Fe2 In1 N1 in P6₃/mmc, no. 194 | PBEsol | bulk modulus K 184 GPa
NiPt in Amm2 | PBEsol | cell volume per atom 13.0 Å3/atom
H6 Na1 Pr1 Ru1 in F4̄3m, no. 216 | r2SCAN | density of electronic states g(E) within roughly 0.4 eV on either side of the Fermi level 0.469 states/eV per atom | spin polarization P close to the Fermi level 100 % | largest atomic spin magnetic moment 1.874 Bohr magnetons
HgMg3STe3 in R3m | HSE06 | formation energy per atom -0.91 eV atom⁻¹
Cr6 Ir1 Rh1 in Pm3̄, no. 200, (001) in-plane biaxial strain of -1% | r2SCAN (remark: doubtful) | E_strain 4.080 meV/atom
WZnSi2 in I-4m2 | PBEsol (remark: without LO-TO splitting) | highest-frequency Γ mode without LO–TO splitting 292 cm-1
YAuGa in C2/m | PBEsol | θ_D^el 280.1 K
Co1 Ni7 in R3̄m, no. 166, same cell size and shape as Mn₇Co | PBEsol | elastic modulus C44 24.62 GPa | largest atomic spin magnetic moment 1.922 Bohr magnetons
Al5 Cu4 Rh1 in C2/m, no. 12 | PBEsol | formation energy per atom -0.37 eV atom⁻¹
B2 Ga1 In4 P7 in Imm2, no. 44 | PBEsol | onset energy of strong light absorption (abs. coeff. 10/μm) 1.995 eV | R at 589 nm 39.64 % | n(589 nm) 4.312 | k at 589 nm 0.597 | n(193 nm) 1.221 | k at 193 nm 2.578
Ge5 Mo1 Nb2 Si1 in C2, no. 5 | r2SCAN | cell volume per atom 15.5 Å3/atom
Bi1 Sb2 Sc3 in P6₃/mmc, no. 194 | MACE-MPA-0 (machine-learned potential) (remark: without LO-TO splitting) | highest-frequency Γ mode without LO–TO splitting 226 cm-1
Ag8 Cu1 Sn3 in P3m1, no. 156, at a pressure of 1 GPa | HSE06+D3(BJ) | calculated bandgap energy 0.00 eV
Cu3 Li4 in I4/mmm, no. 139 | PBEsol | density of electronic states g(E) within roughly 0.2 eV on either side of the Fermi level 0.361 states/eV per atom
Ac1 Ba2 I2 La1 O4 in Pm, no. 6, Amm2-ordered, unlike-pair fraction 76% | PBEsol | cell volume per atom 25.9 Å3/atom
C15 HfW₂, same cell size and shape as TaW₂ | PBEsol | density of electronic states g(E) within roughly 0.2 eV on either side of the Fermi level 0.410 states/eV per atom | VRH shear modulus G 110.4 GPa | E_Hill 293.1 GPa | elastic modulus C11 411.6 GPa | elastic modulus C12 220.3 GPa | elastic modulus C44 121.4 GPa
Ba2SnBi5 in I4mm | HSE06 | density of electronic states g(E) within roughly 0.2 eV on either side of the Fermi level 0.388 states/eV per atom
Cd1 Pd7 in Fm3̄m, no. 225, (110) in-plane biaxial strain of +2.4% | GFN1-xTB (tight binding) | E_strain 6.712 meV/atom | mean in-plane stress (negative in compression) 3.115 GPa
Cr1 Hf5 N6 in C2/m, no. 12 | HSE06 (remark: not the ground state) | density of electronic states g(E) within roughly 0.4 eV on either side of the Fermi level 0.222 states/eV per atom | spin polarization P close to the Fermi level -6.03 % | largest atomic spin magnetic moment 2.510 Bohr magnetons
Hf1 S2 Zr1 in Pmma, no. 51 | r2SCAN | calculated bandgap energy 0.00 eV
gadolinium vanadate in P4/nbm, no. 125 | SCAN+rVV10 | largest atomic spin magnetic moment 6.827 Bohr magnetons
Ca1 Fe7 O12 in Im3̄, no. 204, same cell size and shape as CaZn₇O₁₂ | HSE06 | calculated bandgap energy 0.00 eV
Cd2 Hg5 Te7 in R3̄m, no. 166 | PET-OMat-S (machine-learned potential) | cell volume per atom 29.1 Å3/atom
cesium hexachlororhenate in Fm3̄m, no. 225 | LDA | net spin moment 0.33 μB/atom